When P-doped Σ5 (210)[001] symmetric tilt grain boundary of bcc W (one solute per 0.90 nm² of boundary area) is calculated with r²SCAN (remark: not checked against measurements; may depend strongly on the coverage), the E_seg^FS (substitutional site in bulk W → as-cleaved surface site, negative = bound) is -4.49 eV.